Simulation summary

Crystal & Symmetry & Functional & net spin moment [μB/atom] \\
\hline
AuFeNi$_2$ & R$\bar{3}$m, rhombohedral & OFR2 & 1.1 \\